| compound | symmetry | method | calculated G0W0+SOC direct band gap [eV] | smallest vertical gap minus band gap by single-shot GW including spin-orbit effects [eV] |
|---|---|---|---|---|
| Ti(SO3)(SO4) | P3, #143 | G0W0@r²SCAN (without spin-orbit coupling, for such light atoms) | 4.58 | 0.03 |
| AgMg2InTe4 | I-42m, #121 | G0W0@r²SCAN (with r²SCAN's spin-orbit coupling added) | 2.17 | 0.00 |
| HgSO4 | Pmn2_1, #31 | G0W0@r²SCAN (with r²SCAN's spin-orbit coupling added) | 4.43 | 0.55 |